Formula; Space group; Case; Functional; Remark; Result
gaseous Zr(NMe2)3(O2CH); -; name: tris(dimethylamido)(formato)zirconium; B2GP-PLYP-D3(BJ)//ωB97X-D3(BJ); "not checked against measurements; the ion is at best metastable"; "adiabatic electron affinity -0.36 eV; anion vertical detachment energy 0.09 eV"
amorphous In2O3 (a-In2O3); -; "O atom (of a hydroxyl; neighbours In at 2.11 Å (which has 6 O), In at 2.20 Å (6 O), In at 2.33 Å (6 O); H at 0.974 Å; 0.97 Å from the defect) at interstitial H (charge +1; as a hydroxyl; nearest metals In at 2.5 Å, In at 2.6 Å, In at 2.6 Å, In at 3.0 Å and In at 3.4 Å)"; HSE06 on r2SCAN geometries; "such values missed their lab check; a learned potential made the glass"; "quadrupole coupling C_Q of ¹⁷O -5.73 MHz; field-gradient asymmetry η 0.39"
4H-silicon carbide; -; Ge(Si)–v(C), 4H, q = -2, sites: C (4 Si at 1.89 Å) and Si (4 C at 1.89–1.90 Å); r2SCAN; -; "Bader charge of Si (one atom 3.2 Å from the defect's centre) 2.77 e; Bader charge of Si (one atom 3.3 Å from the defect's centre) 2.78 e; Bader charge of Si (one atom 3.7 Å from the defect's centre) 2.78 e; Bader charge of C (one atom 3.8 Å from the defect's centre) -2.71 e; Bader charge of C (one atom 3.9 Å from the defect's centre) -2.80 e"
alpha-quartz SiO2; P3221; F on O's site next to Hf on Si's site, charge 0, spin 1/2, about C1 symmetry, nucleus: Si with 3 O at 1.61 to 1.62 Å, with the most spin; HSE06; "this charge is never the stable one; the isotropic part lacks core polarization"; "isotropic ²⁹Si hyperfine coupling a -732 MHz; axial ²⁹Si hyperfine coupling b (A∥ = a + 2b) -42.2 MHz"
hydrogen-containing amorphous carbon (36 at.% H, cell formula C96H54); -; reaction C=C + HBr → C(Br)-CH of one molecule with one C=C bond, at one 1.37 Å bond picked for a low product, with the attacked C bonded to 1 H and 2 C, and the double bond's other C to 3 C at angles of 108° and 127° to the bond; rev-vdW-DF2 on r2SCAN+rVV10 geometries; "not checked against measurements; the glass is a bond-switching model; other bonds change too; the molecule is no longer intact at the start"; energy of the molecule beside the bond before it reacts (relative to the free gas and the empty glass) -1.47 eV
InGaZnO4; P2/m; Li on Zn's site next to Mg on Zn's site, Ga and Zn ordered in rows, charge +1, spin 1, about Cs symmetry, nucleus: In with 6 O at 2.15 to 2.26 Å, 3.1 Å from the atom with the most spin, mean of 2 alike; DD-PBE0 on HSE06 geometries; the isotropic part lacks core polarization; "isotropic ¹¹⁵In hyperfine coupling a -13.7 MHz; axial ¹¹⁵In hyperfine coupling b (A∥ = a + 2b) -0.38 MHz"
pristine palladium (111) substrate; -; "surface Pd atom (bonded to H and 9 Pd, and to Si of the adsorbate; 0.1 Å above the adsorbate-free surface's top heavy atom; one of 2 alike) beside the adsorbed product of the step SiH4 → SiH3* + H*, areal coverage of 0.95 per square nanometer"; r2SCAN+rVV10; the product may have lower forms; "bond length Pd-H 1.66 Å; shortest bond length Pd-Pd 2.72 Å; longest bond length Pd-Pd 2.90 Å; bond length Pd-Si (to the adsorbate) 2.32 Å"
c-boron nitride; -; H(i)–H(i), charge +1, spin 1/2, about C3v symmetry, nucleus: B with 2 H at 1.31 to 1.42 Å and 3 N at 1.50 to 1.51 Å, 1.31 Å from the atom with the most spin; r2SCAN on HSE06 geometries; this charge is never the stable one; "quadrupole coupling eQVzz/h of ¹¹B 1.78 MHz; net spin on the atom (in its Voronoi cell) 0.144 electrons"
aqueous conversion of [Zn(C5H7O2)2(H2O)2] (octahedral, singlet, ligand bound by 4 carbonyl O) to [Zn(C5H7O2)2(H2O)] (trigonal bipyramidal, singlet, ligand bound by 4 carbonyl O); -; "balanced by liquid water; ligand, in any protonation state: acetylacetonate"; LC-ωPBE-D3(BJ)/SMD//B3LYP-D4 with no outer waters; not checked against measurements; standard Gibbs energy change at 25 °C -8.7 kJ/mol
bare AlN(11-20); -; "reaction GaCl3(g) → GaCl2* + Cl* (dissociative adsorption; GaCl2 goes to the Al atom and Cl to the N atom) at two bonded surface atoms (bare Al and bare N), 1.07 nm² supercell"; HSE06-D3(BJ)//r2SCAN+rVV10; r2SCAN+rVV10 missed its lab check on barriers; "activation barrier (from the adsorbed state) 3.20 eV; transition-state energy (relative to the separated reactants) -0.57 eV"
Mo(CO)6(ads) on O-precovered Mo(321) with an O areal density of 10.8 × 10^14 cm⁻²; -; surface cell area 1.67 nm²; rev-vdW-DF2; an adsorbed state may be short-lived; "longest Mo-C bond length within the adsorbate 2.07 Å; longest C-O bond length within the adsorbate 1.16 Å"
one N atom on free-standing monolayer 1H-MoS2 with two S vacancies, one in each face and as close as they can be; -; -; HSE06-D3(BJ) on r2SCAN+rVV10 geometries; "r2SCAN+rVV10 missed the one such barrier measured; bonds of the sheet break open; only between two bound sites, not for getting free; leaving the opening costs more; partly strain, at r2SCAN+rVV10's lattice constant"; barrier to pass through the sheet from where it lands 0.30 eV
gas-phase reaction MoCl4 + CH3CH2OH → Mo(CH3CH2O)Cl3 + HCl; -; -; PBE0-D3(BJ)//ωB97X-D3(BJ); "the same calculation in ωB97M-V missed its lab check on activation energies; the saddle lies below the separated products"; activation enthalpy at 298 K (from separated reactants, triplet path) -11.3 kJ/mol
F-modified GaN(0001) surface (3 F per 4 top Ga) after exchanging 1.9 N per nm² for 3 F each; -; 1.05 nm² surface cell; r2SCAN+rVV10; the polar slab has an unscreened field; shift of the vacuum level from the unmodified surface (against the potential deep in the slab) -0.21 eV
Mg solute at the Σ9(114)[1-10] STGB in fcc Ir; -; solute concentration at the boundary of 1 atom/1.25 nm²; PBEsol; the same calculation in r2SCAN missed its lab check; segregation energy from a substitutional site in bulk Ir (negative if bound) (most stable site) -0.79 eV
the reaction Ni(iPr-amd)2* → Ni(CH3CH(CH3)NC(CH2)NCH(CH3)CH3)(iPr-amd)* + H* on Ni/Si-terminated NiSi(111) precovered with 1.3 N(CH3)2 per nm²; -; 1.54 nm² cell, iPr-amd: N,N'-diisopropylacetamidinate; rev-vdW-DF2; this method missed its lab check on clean surfaces' barriers; "energy of the transition state relative to the gas-phase reactant -1.79 eV; energy of the transition state less that on the clean surface, both relative to the gas 0.62 eV"
monoclinic HfO2; P21/c; Sc on Hf's site next to Si on Hf's site, charge -2, spin 1/2, about C1 symmetry, nucleus: O with 1 Si at 1.68 Å and 2 Hf at 2.11 to 2.19 Å, 1.68 Å from the atom with the most spin; HSE06; -; "isotropic ¹⁷O hyperfine coupling a -65.8 MHz; axial ¹⁷O hyperfine coupling b (A∥ = a + 2b) -8.48 MHz; quadrupole coupling eQVzz/h of ¹⁷O -3.26 MHz; field-gradient asymmetry η 0.65; net spin on the atom (in its Voronoi cell) 0.053 electrons; net s spin on the atom (in its PAW sphere) 0.007 electrons"
the reaction Ru(EtCp)(dmpd)* → Ru(dmpd)* + (EtCp)* on Ru(10-15) precovered with 1.2 (EtCp) per nm²; -; 1.69 nm² cell, dmpd: 2,4-dimethylpentadienyl; harmonic transition-state theory on optB88-vdW//rev-vdW-DF2; "the same calculation in rev-vdW-DF2 missed its lab check on clean surfaces' barriers; the barrier may be far too high, as the path may not begin at the reactant's lowest pose; the saddle is mainly another motion than the bond's breaking; may be too fast, as any rise to the separated fragments isn't counted"; "log10 of the forward rate constant in s⁻¹ (200 °C) 0.1; log10 of the forward rate constant in s⁻¹ (300 °C) 2.0; log10 of the forward rate constant in s⁻¹ (400 °C) 3.4; log10 of the reaction probability per collision from the gas (300 °C, if the layer doesn't block it) 0.0"
wurtzite AlN co-doped with Ga (12.5% of cation sites) and La (12.5% of cation sites); -; fully relaxed, one Al36Ga6La6N48 SQS, uniform switching through the layered hexagonal (P6_3/mmc) structure; r2SCAN+rVV10; not checked against measurements; "switching barrier 309.0 meV per formula unit; energy of the reversed state relative to the start, with the dopants left in place 2.7 meV per formula unit; spontaneous polarization (half the charge switched along c) 125.4 μC/cm²"
amorphous Ga2O3 (a-Ga2O3); -; "O atom (bonded to 3 Ga; 3.89 Å from the defect) at an O vacancy holding one H (charge -1; as H on metal; the missing O was bonded to 3 Ga; nearest metals Ga at 1.5 Å, Ga at 1.7 Å, Ga at 2.0 Å, Ga at 3.1 Å and Ga at 3.3 Å)"; HSE06 on r2SCAN geometries; "such values missed their lab check; a learned potential made the glass; metals trap two of the electrons"; quadrupole coupling C_Q of ¹⁷O 6.45 MHz
pristine cobalt (0001) substrate; -; "I atom (bonded to 3 Co of the surface; one of 4 alike) of reacted SiI4 (split into Si (on Co) and 4 × I (on Co)), areal coverage of 1.19 per square nanometer"; r2SCAN+rVV10; other products may be lower; "shortest bond length I-Co (to the surface) 2.61 Å; longest bond length I-Co (to the surface) 2.69 Å; height above the adsorbate-free surface's top heavy atom 2.3 Å"
reaction cyclo[CH(O)CHCHCHCH]* → (Cp)* + O* on Rh(111) precovered with 9.9 O per nm²; -; surface cell area 1.01 nm²; RPBE//rev-vdW-DF2; "not checked against measurements; the layer rearranges into a higher form than its reference, and a lower one may exist; the search may have missed a lower arrangement of the layer"; reaction energy (each species adsorbed separately) -0.22 eV
beta-silicon nitride; P63/m, no. 176; Hg(Si) defect, charge -3, spin 1/2, about Cs symmetry, nucleus: N with 3 Si at 1.72 to 1.77 Å, 3.09 Å from the atom with the most spin, mean of 2 alike; HSE06; this charge is never the stable one; "isotropic ¹⁴N hyperfine coupling a 2.68 MHz; axial ¹⁴N hyperfine coupling b (A∥ = a + 2b) 0.88 MHz; quadrupole coupling eQVzz/h of ¹⁴N -2.32 MHz; field-gradient asymmetry η 0.18; net spin on the atom (in its Voronoi cell) 0.022 electrons; net s spin on the atom (in its PAW sphere) 0.001 electrons"
Ni2Al3; P-3m1; Br migration by the interstitial mechanism, at rest Br takes a site of Ni and pushes that atom out, at the highest saddle for diffusion in three dimensions, Br next to 5 Ni and 4 Al, host Al/Ni displaced off the lattice sites; r2SCAN; -; "shortest Br-Ni distance 2.35 Å; shortest Br-Al distance 2.65 Å; distance of Br from the nearest ideal Al site (a vacated one) 0.54 Å; distance of Br from the nearest vacated Ni site 2.5 Å"